formula & symmetry & system & theory & work function φ [eV] \\
\hline
Ti6ON2 & Pnnm & (013) surface & r²SCAN & 3.12 \\
PuNi3-type Ir$_{3}$Y (11$\bar{2}$6) & - & - & r²SCAN & 4.35 \\